Calculated properties

Q: What does MACE-MPA-0 (machine-learned potential) give for tetragonal AgRuY2C in P4/mmm?
A: The frequency of the lowest Γ-point optical mode (negative values denote imaginary frequencies) is 64.68 1/cm.

Q: What does LDA give for monoclinic Ga2S2Te in Cc?
A: The frequency of the lowest Γ-point optical mode (negative values denote imaginary frequencies) is 51.27 1/cm.

Q: What does LDA give for cubic AlScYAg in F-43m?
A: The frequency of the lowest Γ-point optical mode (negative values denote imaginary frequencies) is 79.68 1/cm.

Q: What does GGA-PBEsol give for tetragonal Pt5Co4 in I4/mmm?
A: The frequency of the lowest Γ-point optical mode (negative values denote imaginary frequencies) is 79.10 1/cm.

Q: What does SevenNet-l3i5 (machine-learned potential) give for monoclinic Al2Ni3Co in P2/m?
A: The frequency of the lowest Γ-point optical mode (negative values denote imaginary frequencies) is 110.3 1/cm.

Task: estimate the PET-OMat-S (machine-learned potential) result for tetragonal MgPb3Se4 in P4/mmm.
Answer: frequency of the lowest Γ-point optical mode (negative values denote imaginary frequencies) -93.92 1/cm

Task: estimate the r²SCAN result for rhombohedral SnGe4S2Se3 in R3m (remark: doubtful: it relaxed to a cell whose proportions differ from the given one's by over 8%).
Answer: frequency of the lowest Γ-point optical mode (negative values denote imaginary frequencies) 35.56 1/cm

Q: What does r²SCAN give for monoclinic PtRuTiHfSb2 in Cc (+0.8% strain applied along the [010] axis)?
A: The frequency of the lowest Γ-point optical mode (negative values denote imaginary frequencies) is 94.11 1/cm.

Task: estimate the r²SCAN result for spinel Mg2SiO4.
Answer: frequency of the lowest Γ-point optical mode (negative values denote imaginary frequencies) 213.2 1/cm, average lattice thermal conductivity at 300 K 35.31 W m⁻¹ K⁻¹ and isotopically pure lattice thermal conductivity κ_pure at 300 K, averaged over x, y and z 36.53 W m⁻¹ K⁻¹
In the lab, Mg2SiO4 (forsterite, Pnma) shows a thermal conductivity of 5.1 W/(m K) (average value).

Q: What does GGA-PBEsol give for monoclinic PtZr2HfS8 in C2/m?
A: The frequency of the lowest Γ-point optical mode (negative values denote imaginary frequencies) is -112.1 1/cm.

Task: estimate the GGA-PBEsol result for cubic GaCu7 in Fm-3m.
Answer: frequency of the lowest Γ-point optical mode (negative values denote imaginary frequencies) 109.5 1/cm, electron-phonon coupling constant λ 0.180 and electronic mean free path ℓ at 300 K 23.92 nm

Task: estimate the HSE06 result for monoclinic SnAuPd4 in C2/m (-1.5% strain applied along the [001] axis).
Answer: frequency of the lowest Γ-point optical mode (negative values denote imaginary frequencies) 94.23 1/cm

Task: estimate the HISS result for cubic InHgSc2 in Fm-3m.
Answer: frequency of the lowest Γ-point optical mode (negative values denote imaginary frequencies) 94.42 1/cm

Q: What does MACE-MPA-0 (machine-learned potential) give for La2Rh4NiPdB2 in I4/mmm (+3% uniaxial strain along [001], other dimensions held)?
A: The frequency of the lowest Γ-point optical mode (negative values denote imaginary frequencies) is -27.59 1/cm.

Task: estimate the GGA-PBEsol result for rhombohedral HfSnO3 in R3m.
Answer: frequency of the lowest Γ-point optical mode (negative values denote imaginary frequencies) 121.2 1/cm, mean high-frequency relative permittivity 5.846, isotropically averaged refractive index n(λ → ∞) 2.418 and n_e − n_o -0.083

Q: What does GGA-PBEsol give for rhombohedral VCu3S3Te in R3m?
A: The frequency of the lowest Γ-point optical mode (negative values denote imaginary frequencies) is 81.26 1/cm.

Task: estimate the SevenNet-l3i5 (machine-learned potential) result for rhombohedral SnGe3 in R-3m.
Answer: frequency of the lowest Γ-point optical mode (negative values denote imaginary frequencies) 33.55 1/cm

Task: estimate the HSE06 result for monoclinic RhIr5Si4 in C2/m.
Answer: frequency of the lowest Γ-point optical mode (negative values denote imaginary frequencies) 84.45 1/cm

Q: What does GGA-PBEsol give for Tl3VO4 in Imm2 (+0.75% uniaxial strain along [100])?
A: The frequency of the lowest Γ-point optical mode (negative values denote imaginary frequencies) is 21.57 1/cm, the mean high-frequency relative permittivity is 5.822 and the isotropically averaged refractive index n(λ → ∞) is 2.413.

Task: estimate the GGA-PBEsol result for rhombohedral Mg4BeSSe4 in R3m.
Answer: frequency of the lowest Γ-point optical mode (negative values denote imaginary frequencies) 31.80 1/cm, mean high-frequency relative permittivity 4.923, isotropically averaged refractive index n(λ → ∞) 2.219 and n_e − n_o -0.021

Q: What does rev-vdW-DF2 give for Al in Cmcm?
A: The frequency of the lowest Γ-point optical mode (negative values denote imaginary frequencies) is 131.9 1/cm.

Task: estimate the MACE-MPA-0 (machine-learned potential) result for cubic Zn2PdRu in Fm-3m.
Answer: frequency of the lowest Γ-point optical mode (negative values denote imaginary frequencies) 137.0 1/cm

Task: estimate the rev-vdW-DF2 result for orthorhombic ZnPt2Rh in Cmmm (-4.5% isotropic strain within the (001) plane).
Answer: frequency of the lowest Γ-point optical mode (negative values denote imaginary frequencies) 65.29 1/cm

Task: estimate the SevenNet-0 (machine-learned potential) result for hexagonal NiBa in P63/mmc.
Answer: frequency of the lowest Γ-point optical mode (negative values denote imaginary frequencies) -139.9 1/cm

Task: estimate the LDA result for cubic ZnKSb in F-43m.
Answer: frequency of the lowest Γ-point optical mode (negative values denote imaginary frequencies) 131.1 1/cm

Task: estimate the HSE06+D3 result for trigonal Mg2H2O3 in P-3m1 (-2% strain applied along the [11-20] axis).
Answer: frequency of the lowest Γ-point optical mode (negative values denote imaginary frequencies) 150.3 1/cm

Task: estimate the rVV10 result for Pt2SSe3 in Cm (at 2 GPa).
Answer: frequency of the lowest Γ-point optical mode (negative values denote imaginary frequencies) 88.68 1/cm

Task: estimate the r²SCAN result for tetragonal Ru3Ti2Hf in P4/mmm.
Answer: frequency of the lowest Γ-point optical mode (negative values denote imaginary frequencies) 92.70 1/cm

Q: What does r²SCAN give for trigonal SnGe6C in P3m1 (+1.5% strain applied along the [0001] axis)?
A: The frequency of the lowest Γ-point optical mode (negative values denote imaginary frequencies) is 46.13 1/cm.

Q: What does r²SCAN give for tetragonal Cu2AgI4 in P-42m (+1.2% isotropic strain within the (001) plane)?
A: The frequency of the lowest Γ-point optical mode (negative values denote imaginary frequencies) is 42.89 1/cm.

Q: What does PBEsol+D3 give for tetragonal InAgI4 in I-4?
A: The frequency of the lowest Γ-point optical mode (negative values denote imaginary frequencies) is 37.35 1/cm.

Task: estimate the PET-MAD-S 1.6 (machine-learned potential) result for orthorhombic AlGaB2P4 in Amm2 (-3% biaxial strain parallel to (001), zero out-of-plane strain).
Answer: frequency of the lowest Γ-point optical mode (negative values denote imaginary frequencies) 114.5 1/cm